DFT results

Au2AgCuIn2 (space group P-4m2) by WC → DOS near EF (about ±0.2 eV) 0.377 states/eV per atom
IrNi5 (space group Cmmm) by DFT-r2SCAN → DOS near EF (about ±0.2 eV) 1.146 states/eV per atom, spin polarisation in the vicinity of the Fermi level -67.87 %, largest local magnetic moment (spin contribution) 0.853 Bohr magnetons
Ni2ZrAs2 (space group P-3m1) by DFT-r2SCAN → DOS near EF (about ±0.2 eV) 0.618 states/eV per atom, ħω_p (directional average) 4.883 eV, intraband plasma energy for polarisation parallel to the basal plane 4.806 eV, Drude plasma energy ħω_p along the c axis 5.034 eV, mean ρ0 × λ over crystal directions 10.59 10⁻¹⁶ Ω m², bulk resistivity × MFP, basal plane 10.93 10⁻¹⁶ Ω m²
NbTa2Mo (space group F-43m), on the lattice of NbW2Mo by BLYP → DOS near EF (about ±0.2 eV) 1.071 states/eV per atom